Computed values

[LDA] Ga2Al3AsSb4 (Cm): hole mass (harmonic mean over directions) = 0.089 m_e
[mBJ] Cd2STe (I-42d): hole mass (harmonic mean over directions) = 0.459 m_e
[GGA-PBEsol] BaSrHf2O6 (Pm) (remark: doubtful): hole mass (harmonic mean over directions) = 2.829 m_e
[r²SCAN] Nb2FeNiSn2 (I-42d): hole mass (harmonic mean over directions) = 1.945 m_e, shear modulus (Hill average) = 81.73 GPa, Young's modulus (Hill average) = 210.2 GPa, elastic constant C11 = 301.5 GPa, elastic constant C12 = 93.92 GPa, elastic constant C13 = 94.20 GPa
[SOGGA] Ba2ScBiO6 (R-3) (remark: doubtful): hole mass (harmonic mean over directions) = 2.261 m_e
[BEEF-vdW] La2WN4 (Fddd) (remark: doubtful): hole mass (harmonic mean over directions) = 1.460 m_e
[GGA-PBEsol] CuAlF6 (R-3) (remark: doubtful): hole mass (harmonic mean over directions) = 5.454 m_e
[LDA] HfPtS3Se (Pm) (remark: doubtful): hole mass (harmonic mean over directions) = 1.102 m_e
[mBEEF] lanthanum scandate (P-6m2): hole mass (harmonic mean over directions) = 1.625 m_e
[vdW-DF2] KTlInF7 (Amm2) (remark: doubtful): hole mass (harmonic mean over directions) = 4.033 m_e
[MS0] BaSnO2 (Pmmn): hole mass (harmonic mean over directions) = 1.917 m_e
[PBEsol+D3(BJ)] Ba2Ca2Ag4Te3SF4 (I4mm): hole mass (harmonic mean over directions) = 0.465 m_e